Calculated properties

Within rev-vdW-DF2, the HfBr4 adsorbate on the Hf/N-terminated HfN(100) facet is found to have a closest Hf(ads)–N(surf) contact of 2.14 angstrom, a shortest Hf(adsorbate)–Hf(surface) bond length of 3.18 angstrom, a closest Br(ads)–Hf(surf) contact of 2.76 angstrom and a d(Hf–Br) in the adsorbate of 2.66 angstrom.